Calculated properties

r2SCANh predicts that BaBiO2F [Pmma] has a magnetic moment of 0.00 μB/atom. r2SCAN+rVV10 gives Y3Mn4ZnAl [#12] a magnetic moment of 0.74 μB/atom. r2SCAN+rVV10 predicts that CsBaBr3 [#161] has a magnetic moment of 0.00 μB/atom. r2SCAN+rVV10 gives IrTeCl [#194] a magnetic moment of 0.00 μB/atom. DFT (PBE) gives PrRu2Zn2B [#123] (remark: 4f moments left out) a magnetic moment of 0.00 μB/atom. DFT (PBE) predicts that EuIn2 [#191] has a magnetic moment of 2.41 μB/atom. HSEsol gives BaHgO2 [Pnnm] a magnetic moment of 0.00 μB/atom. r2SCAN meta-GGA gives ThCr2Si2-type BaZn2P2 a magnetic moment of 0.00 μB/atom. DFT (PBE) gives TlBa2I5 [#9] a magnetic moment of 0.00 μB/atom. r2SCAN+rVV10 predicts that RbReN3Cl5 [P-1] has a magnetic moment of 0.00 μB/atom. r2SCAN+rVV10 gives CoMnO3(OH) [#4] a magnetic moment of 0.00 μB/atom. DFT (PBE) predicts that cryolite-type Na3ScCl6 has a magnetic moment of 0.00 μB/atom. r2SCAN+rVV10 gives TlAl2F7 [#51] a magnetic moment of 0.00 μB/atom. r2SCAN meta-GGA predicts that LaIrGe2 [#63] has a magnetic moment of 0.00 μB/atom. r2SCAN meta-GGA gives NbBe2H9 [#89] a magnetic moment of 0.00 μB/atom. DFT (PBE) gives wakefieldite (yttrium orthovanadate) a magnetic moment of 0.00 μB/atom. r2SCAN+rVV10 gives Al2(BO3)F3 [#155] a magnetic moment of 0.00 μB/atom. r2SCAN meta-GGA gives KMnFeS3 [#20] a magnetic moment of 0.00 μB/atom. r2SCAN+rVV10 predicts that Cu2TiBr6 [#12] has a magnetic moment of 0.00 μB/atom. r2SCAN meta-GGA gives VMo2P3 [#187] a magnetic moment of 0.00 μB/atom. r2SCAN+U predicts that Cs3Mn4F16 [P-1] (remark: the magnetic order is undecided) has a magnetic moment of 0.65 μB/atom. r2SCAN meta-GGA predicts that WC-type zirconium monosulfide has a magnetic moment of 0.00 μB/atom. r2SCAN+rVV10 gives ZIS [#122] a magnetic moment of 0.00 μB/atom. r2SCAN+rVV10 predicts that Ca3SiI2 [#164] has a magnetic moment of 0.04 μB/atom. HSE06 hybrid DFT predicts that triclinic ferric vanadate [#2] has a magnetic moment of 0.00 μB/atom. DFT (PBE) gives CsLaTe4 [P4/nbm] a magnetic moment of 0.00 μB/atom. r2SCAN meta-GGA gives K3Co4F13 [#139] a magnetic moment of 0.00 μB/atom. r2SCAN+rVV10 predicts that Pb2HgO2Br2 [#12] has a magnetic moment of 0.00 μB/atom. r2SCAN meta-GGA gives Cs3Mo2Br9 [#160] a magnetic moment of 0.00 μB/atom. DFT (PBE) gives K2NbWO6 [#225] a magnetic moment of 0.00 μB/atom. r2SCAN meta-GGA predicts that CaSiB2O6 [#1] has a magnetic moment of 0.00 μB/atom. r2SCAN meta-GGA gives Be3Cl2F4 [#15] a magnetic moment of 0.00 μB/atom.